Calculated properties

Au$_3$NbTa [Cmcm]; r2SCAN+D3(BJ); density of states N(E) averaged over approximately E$_F$ ± 0.2 eV 0.599 states/eV per atom
RuTa$_3$ [Fm$\bar{3}$m]; AM05+SOC; density of states N(E) averaged over approximately E$_F$ ± 0.2 eV 0.544 states/eV per atom; Fermi velocity averaged over the Fermi surface 5.270 10⁵ m/s
Au$_2$NiSi [I$\bar{4}$m2]; vdW-DF-cx; density of states N(E) averaged over approximately E$_F$ ± 0.2 eV 0.499 states/eV per atom; Fermi velocity averaged over the Fermi surface 4.241 10⁵ m/s
Ta2MoIr [Fm-3m], on the lattice of Ta2NbIr; rVV10; density of states N(E) averaged over approximately E$_F$ ± 0.2 eV 0.800 states/eV per atom; Fermi velocity averaged over the Fermi surface 3.919 10⁵ m/s